DFT results

Compound; Symmetry; Case; Method; Result
Ca-Tl compound CaTl2; P63/mmc, hexagonal; -; r2SCAN+rVV10; formation energy per atom -0.4 eV atom⁻¹
scandium selenide (Sc3Se); Cmcm, orthorhombic; (130)-oriented surface; r2SCAN; workfunction 3.2 eV